First-principles data

formula	symmetry	system	method	energy relative to the unstrained cell [meV/atom]	mean in-plane stress, positive in tension [GPa]
FeGa5Ta	P4/mmm	biaxially strained by -2.25% in the (001) plane	PBEsol	9.527	-4.663